Simulation summary

half-Heusler ErPtBi, +1% biaxial strain in the (001) plane; DFT-PBEsol; magnetic moment per atom: 0.91 μB per atom